DFT results

V_O near the interface of SiO₂ on Si₀.₇₅Ge₀.₂₅(001), Si₀.₇₅Ge₀.₂₅ lattice-matched in plane to Si, 0.9 Å into the Si0.75Ge0.25 from interface 1, total charge 0, reaction: Si-Si + H2O → Si-OH + H-Si / r²SCAN+rVV10 + transition-state theory with a kT/h prefactor (remark: one path at one site in one model; the bonds that change differ from those named; the reactants have a lower arrangement; not checked against measurements) / log10 of the ZPE-corrected forward rate constant in s⁻¹ at 125 °C: 9.2 / log10 of the ZPE-corrected forward rate constant in s⁻¹ at 400 °C: 11.0